First-principles data

tetragonal silicon(IV) sulfide [I-42d], -4.5% [100] uniaxial strain
functional: DFT-PBEsol
lowest zone-center optical phonon frequency (negative if imaginary): 114.7 cm^-1